First-principles data

With r2SCAN + SOC, we obtain for Mg2Ni3Si (space group R-3m) (remark: not checked against measurements) a total Fermi surface area, summed over both spins of 18.5 Å⁻², a mean Fermi velocity vF of 4.55 ×10⁵ m/s and a density of states at the Fermi level of 0.390 states/(eV atom).
Calculations on rock-salt TiN (space group Fm-3m) with TASK (remark: not checked against measurements) yield a total Fermi surface area, summed over both spins of 51.0 Å⁻², a mean Fermi velocity vF of 7.88 ×10⁵ m/s and a density of states at the Fermi level of 0.393 states/(eV atom).
With PBEsol, we obtain for Rh₅Y (space group No. 191) (remark: not checked against measurements; the lattice has imaginary phonons at 295 K in one or more functionals) a total Fermi surface area, summed over both spins of 42.9 Å⁻², a mean Fermi velocity vF of 4.20 ×10⁵ m/s and a density of states at the Fermi level of 1.21 states/(eV atom).
Calculations on Li (space group Im-3m) with LAK (remark: not checked against measurements) yield a total Fermi surface area, summed over both spins of 31.6 Å⁻², a mean Fermi velocity vF of 9.95 ×10⁵ m/s and a density of states at the Fermi level of 0.416 states/(eV atom).
With r2SCAN, we obtain for CaNi₂Si (space group No. 194) (remark: not checked against measurements) a total Fermi surface area, summed over both spins of 30.6 Å⁻², a mean Fermi velocity vF of 6.35 ×10⁵ m/s and a density of states at the Fermi level of 0.538 states/(eV atom).
With r2SCAN + SOC, we obtain for Ga (space group Cmcm) (remark: not checked against measurements; the lattice has imaginary phonons at 295 K in one or more functionals) a total Fermi surface area, summed over both spins of 42.7 Å⁻², a mean Fermi velocity vF of 16.6 ×10⁵ m/s and a density of states at the Fermi level of 0.310 states/(eV atom).
Calculations on Cu₃Sn (space group No. 194) with r2SCAN (remark: not checked against measurements) yield a total Fermi surface area, summed over both spins of 31.0 Å⁻², a mean Fermi velocity vF of 10.9 ×10⁵ m/s and a density of states at the Fermi level of 0.250 states/(eV atom).
With r2SCAN, we obtain for fcc Cu (remark: not checked against measurements) a total Fermi surface area, summed over both spins of 46.5 Å⁻², a mean Fermi velocity vF of 11.5 ×10⁵ m/s and a density of states at the Fermi level of 0.285 states/(eV atom).
With r2SCAN, we obtain for Ag₂GeLi (space group No. 225) (remark: not checked against measurements) a total Fermi surface area, summed over both spins of 26.0 Å⁻², a mean Fermi velocity vF of 10.9 ×10⁵ m/s and a density of states at the Fermi level of 0.240 states/(eV atom).
Calculations on beta-WB (space group Cmcm) with RPBE (remark: not checked against measurements) yield a total Fermi surface area, summed over both spins of 42.7 Å⁻², a mean Fermi velocity vF of 7.51 ×10⁵ m/s and a density of states at the Fermi level of 0.426 states/(eV atom).
With RPBE, we obtain for D03 AlCu₃ (remark: not checked against measurements; the lattice has imaginary phonons at 295 K in one or more functionals) a total Fermi surface area, summed over both spins of 41.4 Å⁻², a mean Fermi velocity vF of 11.9 ×10⁵ m/s and a density of states at the Fermi level of 0.280 states/(eV atom).
With HSE06, we obtain for LiNi₂Sn (space group No. 225) (remark: not checked against measurements; the lattice has imaginary phonons at 295 K in one or more functionals; this method has a lower state, which isn't used) a total Fermi surface area, summed over both spins of 41.6 Å⁻², a mean Fermi velocity vF of 8.60 ×10⁵ m/s and a density of states at the Fermi level of 0.408 states/(eV atom).